Calculated properties

Calculations on TaIrCuAl [F-43m] with DFT-r2SCAN yield an energy separation between the two highest valence bands of 0.00 eV.

Calculations on RbPbSmBr6 [P-31c] with r²SCAN+rVV10 yield an energy separation between the two highest valence bands of 0.00 eV.

With r²SCAN+rVV10, we obtain for SrGe2As2 [P42mc] an energy separation between the two highest valence bands of 1.09 eV.

With r²SCAN+rVV10, we obtain for Cs4CuAuAs2 [C2/m] an energy separation between the two highest valence bands of 0.65 eV.

With r²SCAN+rVV10, we obtain for C11H12F3NO2 [P21] an energy separation between the two highest valence bands of 0.00 eV.

With r²SCAN+rVV10, we obtain for Rb2PrSmSe4 [P2/m] an energy separation between the two highest valence bands of 0.00 eV.

Calculations on Na2C2O4N8·3H2O [C2] with DFT-r2SCAN yield an energy separation between the two highest valence bands of 0.14 eV.

With r²SCAN+rVV10, we obtain for ordered Cs2RbSb0.5As0.5 [P-6m2] an energy separation between the two highest valence bands of 0.04 eV.